Simulation summary

exit-channel complex of the gas-phase RhF6 + Zn(C2H5)2 → Rh(C2H5)F5 + Zn(C2H5)F ligand exchange, quartet spin state
functional: ωB97X-D3(BJ)
Zn–F distance (bond formed in the reaction): 1.78 Å
Mayer bond order (MBO) of the Zn–F bond created during the reaction: 0.81